Computed values

| formula | system | method | remark | total net Bader charge summed over the adsorbate atoms [e] | adsorbate-induced work function change [eV] | highest-frequency harmonic mode of the adsorbate [cm⁻¹] |
|---|---|---|---|---|---|---|
| acac adsorbed on Si-terminated CoSi2(111) precovered with 4.0 Si per nm² | 1.49 nm² cell, acac: acetylacetonate | rev-vdW-DF2 | the surface itself rearranges | -0.93 | -0.63 | 3124 |